{"formula": "CdPt3", "sg": "Pm-3m", "xc": "r²SCAN", "K_0 [GPa]": 212}
{"formula": "IrRu5", "sg": "R32", "xc": "MACE-MPA-0 (machine-learned potential)", "K_0 [GPa]": 377}
{"formula": "SnAl3", "sg": "Cmmm", "xc": "PET-OMat-S (machine-learned potential)", "K_0 [GPa]": 59}
{"formula": "Si3C2Ge", "sg": "P3m1", "xc": "PET-MAD-S 1.6 (machine-learned potential)", "K_0 [GPa]": 148}
{"formula": "RuCuAl2", "sg": "P4/mmm", "xc": "SevenNet-0 (machine-learned potential)", "K_0 [GPa]": 163}
{"formula": "V3Sc3N8", "sg": "P-6", "xc": "PET-OMat-S (machine-learned potential)", "K_0 [GPa]": 125}
{"formula": "rock-salt TiN", "sg": "Fm-3m", "case": "on the lattice of GaN", "lab value": "unstrained TiN (rock-salt, Fm-3m): bulk modulus = 318 GPa", "xc": "GGA-PBEsol", "K_0 [GPa]": 286}
{"formula": "SnSi5", "sg": "P3m1", "case": "at the lattice parameters of GeSi5", "xc": "PET-MAD-S 1.6 (machine-learned potential)", "K_0 [GPa]": 109}
{"formula": "TaMoRuCo", "sg": "Pmmm", "xc": "PET-OMat-S (machine-learned potential)", "K_0 [GPa]": 240}
{"formula": "PbHg2SSe2", "sg": "P-3m1", "xc": "GGA-PBE", "K_0 [GPa]": 55}
{"formula": "ZnLiAs", "sg": "F-43m", "case": "at the lattice parameters of LiZnP", "xc": "MACE-MPA-0 (machine-learned potential)", "K_0 [GPa]": 88}
{"formula": "Zn2CdTe3", "sg": "P3m1", "xc": "GGA-PBE", "K_0 [GPa]": 40}
{"formula": "CaCdMg2Te4", "sg": "Cm", "xc": "SevenNet-0 (machine-learned potential)", "K_0 [GPa]": 35}
{"formula": "Al3Ta2", "sg": "P4/m", "case": "at the lattice parameters of Ta2Ga3", "xc": "PET-OMat-S (machine-learned potential)", "K_0 [GPa]": 141}
{"formula": "Ga3NAs2", "sg": "I-4m2", "xc": "PET-OMat-S (machine-learned potential)", "K_0 [GPa]": 78}
{"formula": "TiMg2GeO6", "sg": "R3", "xc": "rigid-ion Morse (force field)", "K_0 [GPa]": 176}
{"formula": "antifluorite Sr2Si", "xc": "BLYP+D3(BJ)", "K_0 [GPa]": 31}
{"formula": "Ag", "sg": "Fm-3m", "lab value": "bulk modulus = 103.6 GPa", "xc": "SCC-DFTB (tight binding)", "K_0 [GPa]": 105}
{"formula": "Pb3PtSe2Te2", "sg": "Pm", "xc": "SevenNet-0 (machine-learned potential)", "K_0 [GPa]": 29}
{"formula": "Li6O2ClI", "sg": "P4/mmm", "xc": "GGA-PBE", "K_0 [GPa]": 48}
{"formula": "Zr3HfS8", "sg": "P-4m2", "xc": "SevenNet-0 (machine-learned potential)", "K_0 [GPa]": 116}
{"formula": "Ge9Si", "sg": "I-4m2", "xc": "GFN1-xTB (tight binding)", "K_0 [GPa]": 69}
{"formula": "CuPt7", "sg": "Fm-3m", "xc": "EAM (force field)", "K_0 [GPa]": 280}
{"formula": "B2AlSb3", "sg": "I-4m2", "xc": "GGA-PBEsol", "K_0 [GPa]": 82}
{"formula": "Al3P2As", "sg": "Imm2", "xc": "GGA-PBE", "K_0 [GPa]": 77}
{"formula": "ZnO", "sg": "P63mc", "lab value": "ZnO (zincite, P63mc): bulk modulus = 138.9 GPa (polycrystal, 298 K, isothermal, 99% dense, ultrasonic interferometry)", "xc": "r²SCAN", "K_0 [GPa]": 150}
{"formula": "BeCd4Se2Te3", "sg": "Imm2", "xc": "PET-OMAD-S (machine-learned potential)", "K_0 [GPa]": 47}
{"formula": "NaCl-type CuO", "xc": "PET-OMat-S (machine-learned potential)", "K_0 [GPa]": 169}
{"formula": "cubic perovskite AlYO3", "sg": "Pm-3m", "lab value": "AlYO3 (GdFeO3-type perovskite, Pnma): bulk modulus = 192 GPa (isothermal, from high-pressure compression)", "xc": "PBEsol+D3(BJ)-ATM", "K_0 [GPa]": 222}
{"formula": "Nb2TaC3", "sg": "P-6m2", "xc": "PET-OMat-S (machine-learned potential)", "K_0 [GPa]": 269}
{"formula": "Sn2ZrBa3O9", "sg": "P4/mmm", "xc": "SevenNet-0 (machine-learned potential)", "K_0 [GPa]": 142}
{"formula": "Cd2Rh", "sg": "P4/mmm", "xc": "WC", "K_0 [GPa]": 107}